Compound; Symmetry; Case; Method; Remark; Result
HfO2 film on the In-terminated InAs(001) substrate; -; model's 48 O atoms bonded to three Hf in the amorphous HfO2 in a stack; PBEsol on HSE06 geometries; "atoms' shifts narrowly missed their lab check; one small model of the interface"; "mean initial-state ΔBE(O 1s) relative to the a-HfO2 interior average -0.11 eV; minimum initial-state ΔBE(O 1s) vs. mean line in the a-HfO2 interior -0.57 eV; O 1s ΔBE_max (initial state, vs. a-HfO2 interior mean) 0.41 eV"
gaseous Nb(OMe)⁻; -; quartet, anion of: methoxoniobium; ωB97X-D3(BJ); -; "energy of zero-point vibrations 1.099 eV; lowest harmonic vibrational frequency 98 cm^-1; highest ν_harm 3026 cm^-1"
F on O's site in amorphous InGaZnO4; -; charge +1, as a fluoride ion, with F bonded to Ga at 1.92 Å, In at 2.26 Å, Zn at 2.42 Å; r2SCAN; a learned potential made the glass; "highest defect-mode frequency in the harmonic, fixed-host approximation 419 cm^-1; Bader partial charge on that fluorine -0.80 e"
isolated neutral Tc–Pt atom pair; -; lowest electronic state found, relative to the separate atoms; scalar-relativistic ωB97M-V; "not checked against measurements; lacks spin-orbit coupling, which matters here"; "energy relative to the separated atoms at R = 1.8 Å 2.230 eV; energy relative to the separated atoms at R = 2 Å -1.658 eV; energy relative to the separated atoms at R = 2.2 Å -2.863 eV"
Pd3In; Pm-3m; r2SCAN structure; HSE06 + Boltzmann transport with a constant mean free path; not checked against measurements; "transverse orbital magnetoresistance ratio averaged over three axes for field times mean free path of 100 T nm 1.1 %; transverse orbital magnetoresistance ratio averaged over three axes for field times mean free path of 1000 T nm 31 %; longitudinal orbital MR (three-axis average, field × mean free path = 100 T nm) 0.47 %; longitudinal orbital MR (three-axis average, field × mean free path = 1000 T nm) 11 %"
SiO2(101) (α-cristobalite, 4.9 single silanols/nm²); -; "band of the O-H stretch of hydrogen-bonded OH bonded to Si (the lower in wavenumber of 2 such; one mode per cell) at the reacting site after the step O-H* + Hf(OMe)4 → O-Hf(OMe)3* + MeOH, 1.6 nm² cell"; PBEsol; "not checked against measurements; the product may have lower forms; rough, from few k-points"; IIR per cell (in-plane, x + y) 1800 km/mol
unsupported 12-cation-layer HfO2 (011) slab cleaved from the monoclinic P21/c phase; -; bare; r2SCAN+rVV10; not checked against measurements; "in-plane surface stress τ in the direction of the 5.09 Å cell vector (positive in tension) -1.64 N/m; surface stress τ transverse to the 5.09 Å unit-cell edge (τ > 0 tensile) 2.11 N/m; magnitude of the surface stress fxy (x along the 5.09 Å cell edge) 0.29 N/m"
bis(1-dimethylamino-2-methyl-2-propoxo)nickel adsorbed on bare Cu(111); -; coverage 0.67 per nm², intact; vdW-DF2; "the same calculation in r2SCAN+rVV10 missed its lab check; partly dissociated, with a bond stretched by over 18%"; adsorption energy (negative if bound) -0.78 eV
monoclinic (P21/c) HfO2 with Cd on 3.12% of the cation sites and compensating vacancies on 1.56% of the O sites; -; stress-free, one quasi-random Hf31CdO63 cell; r2SCAN+rVV10; -; "ECN of Cd 5.6; average first-shell bond length of Cd 2.248 Å; ECN of Hf 6.7; average first-shell bond length of Hf 2.123 Å; ECN of O 3.4; average first-shell bond length of O 2.126 Å"
bare Si(100), with buckled dimers (p(2×2)); -; Si atom (bonded to 3 C and Cl) of intact adsorbed SiMe3Cl, coverage 0.85 per nm²; r2SCAN ΔSCF on r2SCAN+rVV10 geometries; "its lab check passed, but had no case like this; at best metastable, as a reacted form is lower; less sure, as electrons probably drifted into a level that the hole pulls down"; "Si 2p3/2 XPS peak position on a binding-energy scale zeroed at the adsorbate-free surface's vacuum level and calibrated with one measured line 106.96 eV; Si 2p3/2 binding energy shift relative to the substrate peak 2.72 eV; Si 2p3/2 final-state shift vs. the substrate line 1.55 eV"
CH2NH_ads → CHNH_ads + H_ads on silicon-terminated tetragonal WSi2(112); -; -; RPBE//rev-vdW-DF2; not checked against measurements; energy of reaction with all species adsorbed separately 0.25 eV
the gas-phase dissociation HNsBu2⁺ → CH3CH2CH(CH3)NHC(CH3)CH2CH3⁺ + H; -; parent molecule: di-sec-butylamine; ωB97M-V//ωB97X-D3(BJ); not checked against measurements; 0 K dissociation energy 0.80 eV